{"compound": "Mg2CdZnSe4", "space_group": "I-42m, #121", "system": "(100) slab, 11.8 Å thick layer", "method": "HSE06", "calculated electronic band gap [eV]": 1.53}
{"compound": "RaCd2P2", "space_group": "I4/mmm, #139", "method": "mTASK", "calculated electronic band gap [eV]": 1.24}
{"compound": "CsNa2H2F", "space_group": "Immm, #71", "system": "(010) slab, 11.5 Å thick layer", "method": "PBEsol", "calculated electronic band gap [eV]": 2.99}
{"compound": "titanium tritelluride", "space_group": "P21/m, #11", "method": "HSE06+D3(BJ)", "calculated electronic band gap [eV]": 0.00}
{"compound": "Ti3V2N4", "space_group": "C2/m", "system": "(001) surface, 18.6 Å film", "method": "BEEF-vdW", "calculated electronic band gap [eV]": 0.00}
{"compound": "Ag8Cu", "space_group": "P-1, #2", "method": "r2SCAN", "calculated electronic band gap [eV]": 0.00}
{"compound": "BaGaAl", "space_group": "P-6m2, #187", "method": "PBEsol+D3(BJ)", "calculated electronic band gap [eV]": 0.00}
{"compound": "Ta5Fe", "space_group": "P4/mmm, #123", "system": "(110) slab, 9.0 Å thick layer", "method": "HSE06", "calculated electronic band gap [eV]": 0.00}
{"compound": "In3AlSb3As", "space_group": "Pm", "method": "HSE06", "calculated electronic band gap [eV]": 0.19}
{"compound": "HfZr2NbN4", "space_group": "P4/mmm", "system": "(110) surface, 9.0 Å film", "method": "PBEsol", "calculated electronic band gap [eV]": 0.00}
{"compound": "Ga2O3", "space_group": "Pbcn", "system": "(010) surface, 7.5 Å film", "measured": "bulk Ga2O3 (β, C2/m): optical gap 4.55 eV (single crystal, (010) face, UV transmission)", "method": "HSE06", "calculated electronic band gap [eV]": 2.65}
{"compound": "Cs4RuO4", "space_group": "C2/m, #12", "system": "(010) slab, 6.6 Å thick layer", "method": "HISS", "calculated electronic band gap [eV]": 1.72}
{"compound": "SrCaO4", "space_group": "C2/m", "system": "(010) surface, 4.7 Å film", "method": "r2SCAN", "calculated electronic band gap [eV]": 3.02}
{"compound": "La2Ni2Zn", "space_group": "Immm, #71", "system": "(100) slab, 6.5 Å thick layer", "method": "HSE12s+SOC", "calculated electronic band gap [eV]": 0.00}
{"compound": "Mn3Pd7", "space_group": "C2/m, #12", "method": "PBEsol+DMFT", "remark": "not the ground state", "calculated electronic band gap [eV]": 0.00}
{"compound": "CaAl2Se4", "space_group": "I422, #97", "system": "(100) slab, 11.2 Å thick layer", "method": "HSE06", "calculated electronic band gap [eV]": 3.65}
{"compound": "YTOS", "space_group": "I4/mmm, #139", "measured": "band gap 1.9 eV", "method": "EV93", "calculated electronic band gap [eV]": 1.13}
{"compound": "ScTlGeBr6", "space_group": "P312, #149", "method": "HSE06", "calculated electronic band gap [eV]": 3.69}
{"compound": "AgCu5Zn4", "space_group": "P4/mmm, #123", "system": "(110) slab, 4.2 Å thick layer", "method": "HSE06", "calculated electronic band gap [eV]": 0.00}
{"compound": "SrRuSb2", "space_group": "P4/nmm, #129", "system": "(100) slab, 10.9 Å thick layer", "method": "PBEsol", "calculated electronic band gap [eV]": 0.00}
{"compound": "Au2Ag8Zn", "system": "(001)-cut slab, around 12 Å in thickness, indices relative to the ordered structure's axes", "method": "PBEsol", "calculated electronic band gap [eV]": 0.00}
{"compound": "CdHg2SeTe2", "space_group": "Cmc21", "system": "(010) surface, 11.7 Å film", "method": "PBEsol", "calculated electronic band gap [eV]": 0.60}
{"compound": "Pd2Ga2Al", "system": "(10-10)-cut slab, approximately 11 Å thick, indexed in the ordered unit cell, with Zn on the outermost Ga sites", "method": "HSEsol", "calculated electronic band gap [eV]": 0.00}
{"compound": "Hf2ZrTi2S10", "space_group": "C2/m", "method": "r2SCAN+D3(BJ)", "calculated electronic band gap [eV]": 0.64}
{"compound": "TiW2", "space_group": "I4/mmm, #139", "system": "(001) slab, 9.5 Å thick layer", "method": "rev-vdW-DF2", "calculated electronic band gap [eV]": 0.00}
{"compound": "FeAs4", "space_group": "C2/m, #12", "method": "HSE06", "remark": "doubtful", "calculated electronic band gap [eV]": 0.71}
{"compound": "Pt2AuAg3", "space_group": "P-3m1, #164", "system": "(0001) slab, 14.1 Å thick layer", "method": "r2SCAN", "calculated electronic band gap [eV]": 0.00}
{"compound": "Pt2Pd3Cu", "space_group": "P4/mmm, #123", "system": "(110) slab, 5.8 Å thick layer", "method": "HSEsol", "calculated electronic band gap [eV]": 0.00}
{"compound": "Cu2CdHfS4", "space_group": "Fmm2, #42", "method": "r2SCAN", "calculated electronic band gap [eV]": 1.46}
{"compound": "Y3Cu4Si2", "space_group": "C2/m, #12", "system": "(001) slab, 7.7 Å thick layer", "method": "r2SCAN+SOC", "calculated electronic band gap [eV]": 0.00}
{"compound": "NaAlSn2O6", "space_group": "R3, #146", "method": "DSH", "calculated electronic band gap [eV]": 4.75}
{"compound": "SnGe4Si", "space_group": "I-4m2, #119", "system": "(100) slab, 6.1 Å slab, dangling bonds saturated with H", "method": "HSE06", "calculated electronic band gap [eV]": 1.79}